According to r2SCAN+rVV10, a surface F atom (bonded to 3 Zn; 1.3 Å below the adsorbate-free surface's top heavy atom) beside reacted MoF6 (split into F5MoO (with O from the slab, on Zn) and F (on Zn)) on fluorinated wurtzite ZnO(10-10), with 11.9 F per nm² (coverage 0.75 per nm²) (remark: the surface is metastable, as it has a lower form; other products may be lower) has a shortest F–Zn bond of 1.93 angstrom and a largest bonded F–Zn distance of 2.18 angstrom.